Computed values

CaIrSi3 in I4mm / PBEsol / N(E) within ~0.2 eV of EF 0.381 states/eV per atom
Fe₂PBr in R3̄m, #166 / WC / net spin moment 0.5 μB/atom